{"compound": "Ba2AuScO6", "space_group": "Fm-3m", "method": "r2SCAN meta-GGA", "electron Fröhlich coupling constant": 1.71, "polaron binding energy for electrons [meV]": 107, "effective mass of the electron polaron [m_e]": 0.94, "hole Fröhlich coupling constant": 3.94, "hole polaron binding energy [meV]": 255, "polaronic hole mass [m_e]": 12}
{"compound": "NaPO₃", "space_group": "P1̄", "method": "r2SCAN meta-GGA", "electron Fröhlich coupling constant": 2.72, "polaron binding energy for electrons [meV]": 180, "effective mass of the electron polaron [m_e]": 0.92, "hole Fröhlich coupling constant": 14.0, "mean polar LO phonon energy [meV]": 64}